DFT results

Q: What does r2SCAN+rVV10 give for Rb3Y2AcTe6 (C2/m)?
A: The calculated electronic band gap is 1.8 eV.

Q: What does r2SCAN meta-GGA give for TiIr4Zn2Sn (P4/mmm, No. 123)?
A: The ρλ along the worst axis is 32.6 ×10⁻¹⁶ Ω m².

Task: estimate the r2SCAN meta-GGA result for Ta4CN3 (Pm-3m, No. 221).
Answer: absorptive part of the interband relative permittivity at 3 eV 3.4 and absorptive part of the interband relative permittivity at 5 eV 4.9

Task: estimate the r2SCAN+rVV10 result for TiMo2Se4S2 (P3m1, No. 156).
Answer: absorption cross section per particle volume (C_abs/V) for a small sphere immersed in water, 400 to 700 nm 6.1 μm²/μm³ and absorption cross section per particle volume (C_abs/V) for a small sphere immersed in water, 700 to 1350 nm 1.3 μm²/μm³

Q: What does r2SCAN meta-GGA give for Ti3Ni2Pd2As4 (Pm, No. 6)?
A: The elastic constant C46 is -0.7 GPa.

Q: What does r2SCAN meta-GGA give for La2Pt3AuSi4 (P-4m2, No. 115)?
A: The principal component of the electric field gradient at the lanthanum site is 3.27 ×10²¹ V/m², the asymmetry parameter η of the La EFG tensor is 0.53, the absolute value of eQV_zz/h at the lanthanum nucleus is 16.3 MHz and the highest pure quadrupole resonance frequency of lanthanum is 3.39 MHz.

Task: estimate the r2SCAN meta-GGA result for G-phase Mg6Ni16Si7.
Answer: absorption cross section per particle volume (C_abs/V) for a small sphere immersed in water, 400 to 700 nm 23 μm²/μm³ and absorption cross section per particle volume (C_abs/V) for a small sphere immersed in water, 700 to 1350 nm 4.4 μm²/μm³

Task: estimate the r2SCAN shifted to the HSE06 gap result for Ba3In2PuO9 (P-3m1, No. 164).
Answer: ordinary refractive index at 589 nm 2.18 and c-axis refractive index at 589 nm 2.19

Task: estimate the r2SCAN meta-GGA result for Ca3Au2Bi (P-3m1, No. 164).
Answer: density of electronic states at ε_F 0.27 per eV per atom

Task: estimate the HSE06 hybrid DFT result for MgV3O8 (Cm, No. 8).
Answer: largest magnitude of the magnetisation integrated over one V-centred atomic sphere 0.75 μB

Q: What does r2SCAN meta-GGA give for Ru2HfGe (Fm-3m, No. 225)?
A: The absorption cross section per particle volume (C_abs/V) for a small sphere immersed in water, 400 to 700 nm is 6.5 μm²/μm³ and the absorption cross section per particle volume (C_abs/V) for a small sphere immersed in water, 700 to 1350 nm is 1.4 μm²/μm³.

Task: estimate the r2SCAN meta-GGA result for FePd2 (I4/mmm, No. 139).
Answer: principal component of the electric field gradient at the iron site 2.96 ×10²¹ V/m², asymmetry parameter η of the Fe EFG tensor 0.00, principal component of the electric field gradient at the palladium site 3.60 ×10²¹ V/m², asymmetry parameter η of the Pd EFG tensor 0.00, absolute value of eQV_zz/h at the palladium nucleus 57.5 MHz and highest pure quadrupole resonance frequency of palladium 17.3 MHz

Task: estimate the r2SCAN+rVV10 result for C7H14CdN2O11P2 (P-1, No. 2).
Answer: DOS effective mass m_d* of the conduction band 23 m0, N_C (300 K) 2.7e+21 cm^-3, CB1–CB2 separation 0.00 eV, hole mass 6.4 m0, density-of-states mass m_d* for holes 4.5 m0 and effective density of states at the valence band edge at 300 K 2.4e+20 cm^-3

Q: What does r2SCAN meta-GGA give for CaCo2As2 (I4/mmm)?
A: The ρλ along the worst axis is 16.2 ×10⁻¹⁶ Ω m² and the transport spin polarisation is 40 %.

Q: What does r2SCAN+rVV10 give for Ba2AuS3 (Immm)?
A: The 5p orbital population per Ba atom (occupied states) is 6.0, the occupied Ba 5p band center relative to the Fermi level is -13.19 eV, the 5d orbital population per Au atom (occupied states) is 9.3, the occupied Au 5d band center relative to the Fermi level is -4.88 eV, the 3p orbital population per S atom (occupied states) is 5.2 and the occupied S 3p band center relative to the Fermi level is -2.97 eV.

Task: estimate the HSE06 hybrid DFT result for NpTe2 (P4/nmm, No. 129).
Answer: calculated electronic band gap 0.0 eV

Task: estimate the r2SCAN meta-GGA result for YbPt3Ga2 (P6/mmm).
Answer: spectral reflectance R(λ) at 450 nm 66 %, spectral reflectance R(λ) at 550 nm 61 %, spectral reflectance R(λ) at 633 nm 63 % and spectral reflectance R(λ) at 650 nm 64 %

Task: estimate the r2SCAN meta-GGA result for Ba3Mg2Ag2Au4 (P-3m1, No. 164).
Answer: bare plasma frequency ω_pl 3.61 eV, root-mean-square Fermi velocity 6.67 ×10⁵ m/s, interconnect figure of merit ρλ 26.6 ×10⁻¹⁶ Ω m², minimum plasma energy ħω_p 2.79 eV, maximum plasma frequency 3.96 eV and figure of merit ρλ along the optimal transport axis 21.4 ×10⁻¹⁶ Ω m²

Task: estimate the r2SCAN+rVV10 result for Ba3AcSb3 (Cc, No. 9).
Answer: nearest-neighbour Ac–Sb distance 3.34 angstrom and nearest-neighbour Ba–Sb distance 3.43 angstrom

Task: estimate the r2SCAN meta-GGA result for LaSc5Ru4 (P4/mmm).
Answer: real part ε_1 of the complex permittivity for 633 nm light 1.5 and absorptive part ε_2 of the complex permittivity for 633 nm light 14

Q: What does r2SCAN+rVV10 shifted to the HSE06 gap give for C7H4FO5PZn2 (P2_1/c, No. 14)?
A: The refractive index (589 nm, 16° from c) is 1.57, the principal refractive index at 589 nm (27° from a) is 1.86 and the index of refraction along b at a wavelength of 589 nm is 1.91.

Q: What does r2SCAN+U give for Mn2VO3(PO4) (Cm, No. 8)?
A: The bulk modulus K is 94 GPa.

Task: estimate the r2SCAN meta-GGA result for LiGa(SeO3)2 (I-42d, No. 122).
Answer: 2p orbital population per O atom (occupied states) 4.9 and DOS-weighted average of E − E_VBM over occupied O 2p states -2.42 eV

Q: What does r2SCAN+U give for Sr3Co3O8 (Cm)?
A: The Bader volume averaged over Sr sites is 15.8 Å³, the Bader volume averaged over Co sites is 8.4 Å³ and the Bader volume averaged over O sites is 12.7 Å³.

Q: What does r2SCAN meta-GGA give for cubic Laves phase NpIr2?
A: The formation enthalpy is -0.7 eV/atom.

Q: What does r2SCAN meta-GGA give for Sr3Al2ZrO9 (P-3m1)?
A: The absorption cross section per particle volume (C_abs/V) for a small sphere immersed in water, 400 to 700 nm is 3.5 μm²/μm³ and the absorption cross section per particle volume (C_abs/V) for a small sphere immersed in water, 700 to 1350 nm is 27 μm²/μm³.

Q: What does r2SCAN+U give for Ba3NiNb2O9 (P-3m1)?
A: The in-plane (ab) electron effective mass is 1.2 m0 and the conduction-band effective mass along c is 2.4 m0.

Q: What does r2SCAN shifted to the HSE06 gap give for wurtzite AlAs?
A: The n(0) is 2.85, the ε_∞ is 8.10, the n(589 nm) is 3.10, the long-wavelength Δn is 0.049, the birefringence at a wavelength of 589 nm is 0.069 and the direct absorption onset at α = 1 μm⁻¹ is 2.98 eV.
Experimentally, AlAs (F-43m) has a refractive index of 3.1 (at 676.6 nm) and an electronic permittivity of 8.16 (300 K).

Q: What does r2SCAN+U give for Pu6VO12 (P-1, No. 2)?
A: The bare plasma frequency ω_pl is 0.29 eV, the root-mean-square Fermi velocity is 0.34 ×10⁵ m/s, the interconnect figure of merit ρλ is 216 ×10⁻¹⁶ Ω m², the minimum plasma energy ħω_p is 0.19 eV, the maximum plasma frequency is 0.39 eV and the figure of merit ρλ along the optimal transport axis is 136 ×10⁻¹⁶ Ω m².

Task: estimate the r2SCAN+U result for Na2FeGeF6 (P1, No. 1).
Answer: ΔE_hull 150 meV/atom and ρ 3.56 g/cm3

Q: What does r2SCAN meta-GGA give for PdPtGe2 (P-3m1, No. 164)?
A: The unscreened free-carrier plasma energy ħω_p is 7.07 eV, the minimum Drude plasma frequency over polarization directions is 5.62 eV, the position of the lowest plasmon resonance is 17.41 eV, the −ε_1/ε_2 at 633 nm is 0.55, the α_s (opaque sample) is 33 % and the luminous transmittance of a 10 nm thick film is 29 %.

Task: estimate the r2SCAN+rVV10 result for Ge5SbTe7 (Cm, No. 8).
Answer: calculated fundamental gap including spin–orbit effects 0.00 eV